Calculated properties

[r²SCAN+D3(BJ)] WMoSe2Te2 in P-6m2: lowest Γ-point phonon frequency excluding acoustic modes (imaginary reported as negative) = 24.63 cm^-1
[DFT (PBEsol)] CdHgSTe in P3m1: lowest Γ-point phonon frequency excluding acoustic modes (imaginary reported as negative) = 21.85 cm^-1
[PET-OMat-S (machine-learned potential)] GaAl4Sb5 in Cm: lowest Γ-point phonon frequency excluding acoustic modes (imaginary reported as negative) = 55.37 cm^-1
[DFT-LDA] BiSbTe3, sheet: lowest Γ-point phonon frequency excluding acoustic modes (imaginary reported as negative) = 44.86 cm^-1
[DFT (PBEsol)] zinc metasilicate in R32: lowest Γ-point phonon frequency excluding acoustic modes (imaginary reported as negative) = 87.16 cm^-1
[PET-OMat-S (machine-learned potential)] In3AlAs3Bi in R3m: lowest Γ-point phonon frequency excluding acoustic modes (imaginary reported as negative) = 13.73 cm^-1
[DFT (PBEsol)] Pb6PAs3 in R-3m: lowest Γ-point phonon frequency excluding acoustic modes (imaginary reported as negative) = 17.95 cm^-1
[PET-OMat-S (machine-learned potential)] Cu3NiSb3As5 in Pm: lowest Γ-point phonon frequency excluding acoustic modes (imaginary reported as negative) = 41.75 cm^-1
[PET-OMat-S+D3(BJ) (machine-learned potential)] Mg2Cl3Br in P3m1: lowest Γ-point phonon frequency excluding acoustic modes (imaginary reported as negative) = 31.79 cm^-1
[PET-OMat-S (machine-learned potential)] AuAgSn2 in P3m1: lowest Γ-point phonon frequency excluding acoustic modes (imaginary reported as negative) = 25.51 cm^-1
[SevenNet-l3i5 (machine-learned potential)] AlB2-type scandium diboride, +2% uniaxial strain along [11-20], other dimensions held: lowest Γ-point phonon frequency excluding acoustic modes (imaginary reported as negative) = 341.5 cm^-1
[MEAM (force field)] hcp cobalt in P6_3/mmc, at 20 GPa: lowest Γ-point phonon frequency excluding acoustic modes (imaginary reported as negative) = 171.1 cm^-1
[PET-OMAD-S (machine-learned potential)] PbZnSeTe in R3m: lowest Γ-point phonon frequency excluding acoustic modes (imaginary reported as negative) = 50.76 cm^-1
[PET-OMat-S (machine-learned potential)] HfWTi2O8 in C222: lowest Γ-point phonon frequency excluding acoustic modes (imaginary reported as negative) = -71.00 cm^-1
[DFT (PBE)] PbSi3C4 in P3m1: lowest Γ-point phonon frequency excluding acoustic modes (imaginary reported as negative) = 85.78 cm^-1
[PBE+D3(BJ)] CuInCl4 in P2/m: lowest Γ-point phonon frequency excluding acoustic modes (imaginary reported as negative) = -32.98 cm^-1
[PET-OMat-S (machine-learned potential)] wurtzite InN in P63mc: lowest Γ-point phonon frequency excluding acoustic modes (imaginary reported as negative) = 88.04 cm^-1
[DFT (PBEsol)] ZrSiC2 in R3m, on the lattice of TiSiC2: lowest Γ-point phonon frequency excluding acoustic modes (imaginary reported as negative) = 90.60 cm^-1
[MACE-MPA-0 (machine-learned potential)] HfZr3O8 in R-3m: lowest Γ-point phonon frequency excluding acoustic modes (imaginary reported as negative) = 77.16 cm^-1
[MACE-MPA-0 (machine-learned potential)] Ti12Cd2TlSn in P-6m2: lowest Γ-point phonon frequency excluding acoustic modes (imaginary reported as negative) = 64.68 cm^-1
[GFN1-xTB (tight binding)] NbW3S7Se in Pm: lowest Γ-point phonon frequency excluding acoustic modes (imaginary reported as negative) = 19.45 cm^-1
[PET-OMat-S (machine-learned potential)] SrCaTiFeO6 in F-43m: lowest Γ-point phonon frequency excluding acoustic modes (imaginary reported as negative) = -149.8 cm^-1
[PBE+D3(BJ)] InGaSe2 in P-6m2: lowest Γ-point phonon frequency excluding acoustic modes (imaginary reported as negative) = 11.37 cm^-1
[SevenNet-l3i5 (machine-learned potential)] Au2AgSb in P-6m2: lowest Γ-point phonon frequency excluding acoustic modes (imaginary reported as negative) = 25.83 cm^-1